Formula, Symmetry, Case, Functional, Remark, Result
RbNaCdTe2, Cm, -, GGA-PBEsol, -, energy per atom referenced to the I-4m2 atomic arrangement 7.854 meV atom⁻¹
C10H12Cl2AgN4O2, #2, 1.5 GPa, rVV10, "doubtful: the average over energy may be far from the value at the Fermi level itself, and can even change the other way", D(E) averaged from about 0.4 eV below to about 0.4 eV above E_F 0.089 states/eV per atom
Hg3Pb2SeTe4, #107, -, MACE-MPA-0 (machine-learned potential), -, lowest zone-centre optic mode frequency (negative when imaginary) -44.36 cm^-1
Te2Se, #186, -, MACE-MPA-0+D3(BJ) (machine-learned potential), doubtful: it relaxed to a cell whose proportions differ from the given one's by over 8%, cell volume per atom 29 A^3/atom